First-principles data

formula  symmetry  system  theory  remark  result
Mg5Zn  R32  -  HISS  -  calculated bandgap energy 0.0 eV
WCr  P4/nmm  (001) surface, 12.0 Å film  DFT-LDA  doubtful: it includes the strain energy of another functional's geometry  E_surf 4.2 J/m2
Cu2NiSc3  Cmmm  (010) face, t_film = 20.2 Å  DFT-LDA  -  calculated bandgap energy 0.0 eV
Mo4SSe5Te2  P1  Va_Se^{0} (site 3 of 5), 24 atoms per supercell  HSE06 hybrid DFT  -  calculated width of the largest electronic gap close to E_F 0.462 eV; calculated energy gap between occupied and unoccupied states 0.462 eV
Mg7In2  P-31m  -  r2SCAN+D4  doubtful: it includes the strain energy of another functional's geometry  formation energy per atom 0.0 eV per atom
NiF3 (nickel(III) fluoride)  R-3  (11-20) face, t_film = 7.2 Å  HSE06 hybrid DFT  -  magnetization M 0.2 μB/atom
PtCuAl  F-43m  (110) surface, 4.1 Å film  vdW-DF3-opt1  -  DOS within ~0.2 eV of E_F 0.389 states/eV per atom
Fr2Se  Fm-3m  (110) face, t_film = 14.9 Å  HSE06 hybrid DFT  -  valence band maximum below the vacuum level 3.5 eV
Sc7P3  P63mc  neutral P vacancy, 40-atom cell, Sc-rich  r2SCAN meta-GGA  -  formation enthalpy 0.7 eV
AlCu2Ni3  P-3m1  (0001) face, t_film = 6.2 Å  DFT-LDA  doubtful: it includes the strain energy of another functional's geometry  E_surf 2.4 J/m2
As2SSc4Se  P2/m  Br_S, site fraction 1/4  r2SCAN meta-GGA  -  substitution energy 1.8 eV
AgO2Sr  C2/m  Pt_Ag (10-fold site), site fraction 1/6  optB88-vdW  -  net spin magnetization integrated over the cell 0.998 μB; maximum local spin moment 0.456 μB
NbNi2Te2Se  P-1  -  r2SCAN+rVV10  -  unit-cell edge length a 3.566 angstrom; length of lattice vector b 7.489 angstrom; c 10.04 angstrom
Nb2Pd  I4/mcm  (101) face, t_film = 6.0 Å  DFT (PBEsol)  -  DOS within ~0.2 eV of E_F 1.108 states/eV per atom
FeSbSe  P21/c  (010) face, t_film = 12.1 Å  HISS  -  CBM depth below vacuum 4.4 eV
Al5AuIrLa  Imm2  (010) face, t_film = 11.0 Å  BLYP  -  electron work function 3.3 eV
Ta3NbP4  Imm2  neutral P vacancy (next to 2 Nb and 4 Ta), 32-atom cell  r2SCAN meta-GGA  -  average outward movement of the atoms coordinating the defect site 0.016 angstrom; maximum host-atom displacement 0.057 angstrom
GeN2Sr  P21/c  Li_i^{0}, 32 atoms per supercell  HSE06 hybrid DFT  -  calculated width of the largest electronic gap close to E_F 1.655 eV; calculated energy gap between occupied and unoccupied states 1.167 eV; net spin magnetization integrated over the cell 1 μB; maximum local spin moment 0.202 μB
Nb2RuTa2  I4/mmm  (110) face, t_film = 9.0 Å  DFT-LDA  -  electron work function 4.7 eV
SSeSi  C2/m  B_Si, site fraction 1/12  DFT-LDA  -  net spin magnetization integrated over the cell 0.964 μB; maximum local spin moment 0.250 μB
Ba2O6UZn  Fm-3m  Zn_Ba^{0}, 30-atom supercell, referenced to the pure elements  SOGGA  doubtful: it includes the strain energy of another functional's geometry  formation enthalpy 4.9 eV
HfTi2VO8  Cm  S substituting for O (site 2 of 8), 1 in 32  HSE06 hybrid DFT  doubtful: it includes the strain energy of another functional's geometry  substitution energy 4.3 eV
Sn5S6Se4  P-3m1  neutral Se vacancy (site 2 of 2), 45-atom cell, from the pure elements  SevenNet-0+D3(BJ) (machine-learned potential)  -  formation enthalpy 1.0 eV
GeSi5  P2  Va_Ge^{0}, Ge-rich limit, 48-atom supercell  SCAN  doubtful: it includes the strain energy of another functional's geometry  formation enthalpy 4.1 eV